Simulation summary

an interstitial O2 molecule in amorphous In-Ga-Zn oxide (In:Ga:Zn = 10:1:1), at a site beside a void where it rests at charge 0 as a triplet O2 molecule, with O bonded to In at 2.64 Å, and O bonded to no metal
functional: HISS
remark: a learned potential made the glass; not checked against measurements, and a related check on crystals missed; one site in one model; includes a lasting rearrangement of the glass
(0/-2) defect level below the bottom of the conduction band: 1.04 eV
(-1/-2) defect level below the bottom of the conduction band: 0.99 eV

theta-Al2O3, pair made of an O vacancy and F on the O site (V_O–F_O), in its lowest form at each charge
functional: DFT-HSE06
remark: not checked against measurements
defect relaxation volume for q = 0: 1.2 Å³

aqueous Si(OSiH3)2(OH)-OSiH3 + HF + H3O⁺ reaction (Si–O cleavage, SiO2 cluster model), 3 further explicit waters, etchant at 1 mol/L, its parts already together, associative path
functional: LC-ωPBE-D3(BJ)/SMD//B3LYP-D4
remark: this method missed its lab check; in ωB97M-V/SMD it lies below a neighboring minimum, so is no barrier from that side
Gibbs free energy of TS3 (Si-O bond cleavage) relative to the separated reactants at 25 °C: 42.2 kJ mol⁻¹

bare (110) face of tungsten, methoxo(methyl)bis(methylcyclopentadienyl)hafnium adsorbed on a full inhibitor layer of bis(dimethylamino)dimethylsilane (bound by SiMe2(NMe2)2 → SiC4H12N* + C2H6N*; 1.3 per nm²), less one molecule per cell,, 1.48 nm² cell
functional: transition-state theory on rev-vdW-DF2//r²SCAN+rVV10
remark: not checked against measurements; with estimated vibrations
molecular desorption activation energy from the local Arrhenius slope at 250 °C: 1.64 eV
log10 k_des (k_des in s⁻¹) for desorption of the intact molecule at 150 °C: 2.5
log10 k_des (k_des in s⁻¹) for desorption of the intact molecule at 250 °C: 6.3
log10 k_des (k_des in s⁻¹) for desorption of the intact molecule at 350 °C: 8.8

TiCl3 + SiCl4 abstraction channel of the gas-phase TiCl4 + SiCl3 reaction
functional: ωB97X-D3(BJ)
Ti Hirshfeld charge (first product): 0.49 e
distance between the newly bonded Si and Cl atoms in the second product: 2.02 angstrom
MBO of the newly formed Si–Cl bond in product 2: 1.25
q(Si) (Hirshfeld, second product): 0.34 e

otherwise bare Y2O3(111) slab in the bixbyite structure carrying 1.5 adsorbed HCl per nm², 1.94 nm² cell
functional: r²SCAN+rVV10
change in vacuum level on surface modification, aligned to the potential in the slab interior: 0.20 eV

amorphous In-Ga-Zn oxide (In:Ga:Zn = 2:1:2), H atom (neighbours Zn at 1.60 Å (which has 3 O), In at 2.31 Å (5 O), In at 2.32 Å (4 O); nearest O at 2.73 and 2.80 Å) at an O vacancy holding one H (charge -1; as H on metal; the missing O was bonded to 2 In, 1 Ga and 1 Zn; nearest metals Zn at 1.9 Å, In at 2.0 Å, In at 2.5 Å, Ga at 2.6 Å and Zn at 3.2 Å)
functional: HSE06 on r²SCAN geometries
remark: such values missed their lab check, which had only other elements; a learned potential made the glass; metals trap two of the electrons, and in HSE06 such forms are almost never as stable as charge +1
²H quadrupolar coupling constant (C_Q): 0.063 MHz
quadrupolar asymmetry: 0.26

CoSi2 in Fm-3m, vacancy-assisted Mo migration, on Co's site, paired with a vacancy of Co
functional: DFT-r2SCAN
remark: not checked against measurements; a structure wasn't relaxed in its final electronic state; an upper bound; activation energies built on it missed their lab check
migration barrier in all three dimensions: 2.41 eV
maximum saddle-point energy of the dopant-moving jumps, with the lowest dopant–vacancy pair as zero: 1.28 eV

amorphous Ta2O5 with 4.7 OH per nm², bis(ethylcyclopentadienyl)ruthenium adsorbed on a full inhibitor layer of bis(dimethylamino)dimethylsilane (bound by SiMe2(NMe2)2 + H* → SiC4H12N* + C2H7N; 3.1 per nm²), less one molecule per cell,, 1.27 nm² cell
functional: transition-state theory on ωB97M-V//r²SCAN+rVV10
remark: not checked against measurements; one patch of a glass that a learned potential made; the slab has a lower form; with estimated vibrations
molecular desorption activation energy from the local Arrhenius slope at 250 °C: 0.73 eV
log10 k_des (k_des in s⁻¹) for desorption of the intact molecule at 150 °C: 9.5
log10 k_des (k_des in s⁻¹) for desorption of the intact molecule at 250 °C: 11.2
log10 k_des (k_des in s⁻¹) for desorption of the intact molecule at 350 °C: 12.3

Ti(C6H6)(NH3)* → Ti(NH3)* + C6H6* on N/Ti-terminated TiN(100)
functional: rev-vdW-DF2
remark: this method missed its lab check
energy barrier for the surface reaction from the adsorbed initial state: 1.68 eV

bare (111) face of copper, reaction Mo(NtBu)2(NMe2)2 → Mo(NtBu)2(NMe2)* + NMe2* (Mo(NtBu)2(NMe2)2 = bis(tert-butylimido)bis(dimethylamido)molybdenum), 1.48 nm² cell
functional: r²SCAN+rVV10
Bader net atomic charge of the reacting Cu at the saddle point: 0.22 e
Bader net atomic charge of the reacting Mo at the saddle point: 1.88 e
Bader net atomic charge of the reacting N at the saddle point: -1.06 e

bare Mo(110), reaction Ti(NMe2)4 → Ti(NMe2)3* + NMe2* (Ti(NMe2)4 = tetrakis(dimethylamido)titanium), 1.12 nm² cell, gas at 10 Pa
functional: transition-state theory on optB88-vdW//r²SCAN+rVV10
remark: r2SCAN+rVV10 missed its lab check on sticking probabilities; with estimated vibrations
lg(k/s⁻¹) for the reaction starting from the adsorbed state, 250 °C: 8.5

the gas-phase dissociative electron attachment e⁻ + SiPhCl3 → SiCl3⁻ + Ph
functional: B2GP-PLYP-D3(BJ)//ωB97X-D3(BJ)
remark: not checked against measurements
thermochemical threshold at 0 K: 1.58 eV

OH/H-terminated Si(100)-(2×1), one OH and one H per dimer, with the OH groups all on one side of the row, removal of one surface atom as SiH(g), 1.18 nm² cell
functional: r²SCAN+rVV10
remark: not checked against measurements; an upper bound
removal energy at the easiest site found, with any ligands taken from the surface: 6.89 eV

gaseous GaMe2(CH2Ph)
functional: PBE0-D3(BJ)
molecular dipole moment: 0.73 D
HOMO energy, E_HOMO: -6.24 eV
calculated ε_LUMO − ε_HOMO: 5.43 eV
zero-point correction: 497.3 kJ mol⁻¹
standard-state entropy at 298 K: 464 J/(mol K)
calculated harmonic wavenumber of the strongest IR absorption band: 774 cm^-1

MoSi2 in I4/mmm, Ti on Si's site
functional: DFT-r2SCAN
relaxation volume in a 225-site supercell: 5.5 Å³
shortest defect–Si distance: 2.61 angstrom
QTAIM charge of the Ti defect atom: 1.33 e

amorphous SiO2 surface with an OH density of 4.1 nm⁻², reaction tBuCOOH → O2CtBu* + H* (by O-H scission, opening one of the surface's Si-O bonds; tBuCOOH = pivalic acid), 1.45 nm² cell, gas at 10 Pa
functional: transition-state theory on optB88-vdW//r²SCAN+rVV10
remark: r2SCAN+rVV10 missed its lab check on sticking probabilities; one patch of a glass that a learned potential made; the product can fall back, so it assumes a further step that takes 1 s; the slab has a lower form; with estimated vibrations
log10 of the net rate per site in s⁻¹ at 150 °C, ignoring competing reactions: -8.3
log10 of the net rate per site in s⁻¹ at 250 °C, ignoring competing reactions: -7.9
log10 of the net rate per site in s⁻¹ at 350 °C, ignoring competing reactions: -9.0
log10 of the net rate per site in s⁻¹ at 450 °C, ignoring competing reactions: -9.9

4H-SiC slab with SiO2-covered polar surfaces, Si atom (bonded to 4 C at 1.84 to 1.99 Å; bonded to the added C; 3.2 Å into the 4H-SiC from the interface at the Si face (0001) of 4H-SiC) at interstitial C (charge +2; 4.2 Å into the 4H-SiC from the interface at the Si face (0001) of 4H-SiC) in a stack
functional: DFT-HSE06
remark: one small model of the interface
Si IAO charge (ground state): 1.11 e

the transition state of the gas-phase oxidative addition Rh(C2H4)(acac) + Si2H6 → Rh(C2H4)(SiH3)2(acac), singlet path; acac: acetylacetonate
functional: ωB97X-D3(BJ)
absolute frequency of the imaginary mode: 460 cm^-1
Rh–H bond length (additional bond between the reactants): 1.95 angstrom
Rh-H Mayer bond order (extra bond between the reactants): 0.20
net charge of the first reactant fragment from Hirshfeld population analysis: 0.13 e

gas-phase ion-pair formation e⁻ + SiH3(CH2tBu) → SiH2(CH2tBu)⁺ + H⁻ + e⁻
functional: PBE0-D3(BJ)//ωB97X-D3(BJ)
remark: not checked against measurements
thermochemical threshold at 0 K: 9.87 eV

TiAl3 in I4/mmm, C trapped at a vacancy of Al, the lowest of the inequivalent Al sites, C next to 2 Ti and 3 Al
functional: PBEsol on rescaled r²SCAN geometries
remark: not checked against measurements
binding energy of interstitial carbon to the vacancy excluding ZPE (positive for attraction): 0.47 eV
zero-point-corrected vacancy binding energy E_bind of interstitial C (ZPE from r2SCAN, positive when binding is favorable): 0.48 eV

H-covered Ge(111), reaction SnCl4(g) + H* → SnCl3* + HCl(g) (exchange with a surface group; the two bonds swap partners) at a surface Ge atom, 1.25 nm² cell
functional: rev-vdW-DF2//r²SCAN+rVV10
remark: not checked against measurements; a lower path may exist
activation barrier relative to the adsorbed state: 1.33 eV
relative energy of the transition state (zero = separated reactants): 1.00 eV
barrier for the back reaction of the adsorbed products: 1.80 eV
max(Ej − Ei) over all states i and later states j of the reaction path, including the desorbed state: 1.33 eV

gas-phase reaction Ni(mmp)2 → Ni(mmp) + mmp, mmp: 1-methoxy-2-methyl-2-propoxo
functional: a collision-limit estimate on ωB97M-V//PBE0-D3(BJ)
remark: not checked against measurements
log₁₀ of the upper-bound high-pressure-limit rate coefficient in s⁻¹ at 200 °C: -24.8
log₁₀ of the upper-bound high-pressure-limit rate coefficient in s⁻¹ at 300 °C: -16.8
log₁₀ of the upper-bound high-pressure-limit rate coefficient in s⁻¹ at 400 °C: -11.1

outward migration of hydrogen at the Al/Sc-terminated (111) surface of Al3Sc, the most weakly bound atom of an adsorbed layer of 10.3 H atoms/nm² (9 per cell), with the others left on the surface, from its most stable site 2.15 to 4.3 Å deep to that up to 2.15 Å deep
functional: BEEF-vdW on rescaled rev-vdW-DF2 geometries
remark: not checked against measurements
zero-point-exclusive overall barrier height: 0.05 eV

the reaction CHCO* → CHC* + O* on Rh(111)
functional: rev-vdW-DF2
remark: this method missed its lab check
energy barrier for the surface reaction from the adsorbed initial state: 1.83 eV

aqueous [Ga(CHO2)(H2O)5]²⁺, octahedral, singlet, ligand bound by 1 carboxyl O; ligand, in any protonation state: formate
functional: B3LYP-D4/C-PCM with no outer waters
highest vibrational wavenumber in the harmonic approximation: 3790 cm^-1

an O vacancy near the interface of amorphous HfO2 on amorphous In3GaZn2O8, 6.3 Å into the amorphous In3GaZn2O8 from interface 2, total charge +2, reaction: H in the O vacancy + H on a nearby anion → the vacancy + H2
functional: DFT-HSE06
remark: one path at one site in one model; an end point may not be fully relaxed; not checked against measurements
ΔE‡ (forward): 1.50 eV

ZrCd in P4/nmm, r2SCAN structure
functional: r²SCAN with spin–orbit coupling + Boltzmann transport with a constant relaxation time
remark: the same calculation in r2SCAN missed its lab check on Hall coefficients for a constant mean free path; a component's sign depends on the scattering that is assumed
ordinary low-field Hall coefficient RH for B ∥ a at 295 K (negative for electrons): 5.86 ×10⁻¹⁰ m³/C
ordinary weak-field Hall coefficient at 295 K with the field along the c axis (negative for electron-like carriers): 0.236 ×10⁻¹⁰ m³/C
ordinary RH at 295 K (low-field limit, directional average, negative if electron-like): 3.99 ×10⁻¹⁰ m³/C

bare GaSb (110) substrate, surface Sb atom (bonded to 3 Ga; level with the surface's top heavy atom; one of 6 alike)
functional: HSE06 ΔSCF on r²SCAN+rVV10 geometries
remark: the substrate's Sb line converged slowly; less sure, as electrons probably drifted into a level that the hole pulls down
Sb 3d5/2 CLS relative to the substrate component: -0.29 eV

low-density non-crystalline InGaZnO4 (mass density 5.24 g/cm³), O atom (bonded to 1 In, 1 Ga and 2 Zn; 2.58 Å from the defect) at an O vacancy (charge +2; the missing O was bonded to 2 Ga and 1 Zn; nearest metals Zn at 1.7 Å, Ga at 2.6 Å, Ga at 2.8 Å, Ga at 3.6 Å and Ga at 3.7 Å)
functional: HSE06 on r²SCAN geometries
remark: such values missed their lab check; a learned potential made the glass; includes a lasting rearrangement of the glass
¹⁷O quadrupole coupling constant (C_Q): 2.81 MHz

amorphous In-Ga-Zn oxide (In:Ga:Zn = 3:1:2), O atom (neighbours Ga at 1.83 Å (which has 5 O), In at 2.08 Å (4 O), In at 2.18 Å (6 O); 3.08 Å from the defect) at an O vacancy (charge +1; the missing O was bonded to 4 In; nearest metals In at 1.9 Å, In at 2.2 Å, In at 2.3 Å, In at 2.4 Å and Ga at 3.4 Å)
functional: DFT-r2SCAN
remark: not checked against measurements; a learned potential made the glass; it may ionize in a larger cell
oxygen-17 isotropic hyperfine coupling (HFC): -37.3 MHz
principal ¹⁷O HFCC (smallest in magnitude): -24.6 MHz
intermediate-magnitude principal component of the oxygen-17 hyperfine interaction: -24.8 MHz
¹⁷O hyperfine tensor eigenvalue of greatest magnitude: -62.6 MHz

β-Ga2O3 in C2/m, C on O's site, on the O site with 4 Ga neighbours at a mean 2.01 Å, net spin 1 μB at charge -1 and 0 μB at charge -2, in a metastable form at charge -1
functional: DD-r²SCAN
remark: the host also self-traps holes; such barriers missed their lab check, and real ones can be far lower
ΔEb for h⁺ capture (Marcus), initial charge state -2: 1.81 eV